Crystal, Case, Theory, Remark, Result
isolated Ta adatom on W(110) under 3% biaxial compressive strain, -, RPBE, the same calculation in r2SCAN+rVV10 missed its lab check on metal adatoms, adsorption energy from the free atom (negative if bound) -6.587 eV
InGaZnO4:Sn (R3m) at a doping concentration of 4.9×10²⁰ cm⁻³ (4% of Zn replaced), "crystal with Ga and Zn in separate layers, periodic array of neutral dopants, at the undoped r2SCAN lattice, no spin-orbit coupling", TASK on r2SCAN geometries, not checked against measurements, shift of the valence band edge on doping (aligned at the host's cores) -0.040 eV; spectral weight kept by the valence band edge 90 %; share of the valence band edge on Sn 0.0 %; shift of the conduction band edge on doping (aligned at the host's cores) -0.165 eV; spectral weight kept by the conduction band edge 95 %; share of the conduction band edge on Sn 3.3 %
"Sc/W co-substituted Pca2₁ Hf0.5Zr0.5O2 (Sc on 12.5% of cation sites, W on 6.25% of cation sites)", "stress-free, one quasi-random Hf13Zr13Sc4W2O64 cell", DFT (r2SCAN), not checked against measurements, lattice constant a 5.268 Å; lattice constant b 5.034 Å; lattice constant c 5.068 Å
coherent periodic TiO2/GeO2 multilayer in the anatase structure with (100)-oriented layers, "2 and 1 cation planes in turn, stress-free, space group Imma", r2SCAN+rVV10, not checked against measurements, mean bond length of Ti 1.937 Å; shortest bond of Ti 1.882 Å; effective coordination number of Ti 5.9; largest displacement of Ti from its ideal site 0.02 Å; mean bond length of Ge 1.900 Å; shortest bond of Ge 1.859 Å